Simulation summary

formula, symmetry, case, theory, remark, result
rhombohedral In2TeSe, R3m, -, revPBE+D3(BJ), -, volume 31.6 Å³ per atom
monoclinic ZrPtS4, P2/m, -, PBE+D3(BJ), -, hole effective mass (harmonic mean over directions) 0.521 m0
tetragonal AgCu2AuSn2, I4mm, -, PBE, -, volume 18.9 Å³ per atom
HgMg3S2Se2, P3m1, -2% biaxial strain in the (11-20) plane, TPSS, -, calculated energy band gap 1.21 eV
cubic AgFeNiAl, F-43m, -, PET-OMat-S (machine-learned potential), -, Hill-averaged shear modulus G_H 24.28 GPa; Young's modulus (Voigt–Reuss–Hill average) 68.66 GPa; single-crystal elastic constant C11 140.1 GPa; single-crystal elastic constant C12 129.1 GPa; single-crystal elastic constant C44 57.22 GPa; ν_VRH 0.414
orthorhombic Hf3ZrTiN5, Imm2, (001) in-plane biaxial strain of +1.5%, r2SCAN, -, volume 11.5 Å³ per atom
hexagonal Co3Pd, P-6m2, -, PET-OMat-S (machine-learned potential), without LO-TO splitting, top zone-centre optical mode 279 cm^-1
orthorhombic TaNbO5, Pmc21, "-2.25% biaxial strain in (001), no Poisson relaxation", r2SCAN, -, avg. NN distance r_NN 1.853 Å; minimum distance from Ta to its nearest neighbors 1.821 Å; maximum first-shell bond length around tantalum 2.044 Å